Calculated properties

CuSc₄AlTe₈ (P-42m, No. 111) by DFT-LDA → calculated direct gap Eg,dir 0.694 eV
Sr₃Ca₃GeO₈ (C2/m, No. 12), +3% equibiaxial strain in (001), other strain components zero by HSE06 hybrid DFT → calculated direct gap Eg,dir 3.539 eV